First-principles data

| formula | space group | method | theoretical minimum direct band gap [eV] |
|---|---|---|---|
| CuLuCaS3 | Pnma | HSE06 | 2.27 |
| Sr3NaSiS3 | Pban | HSE06 | 1.76 |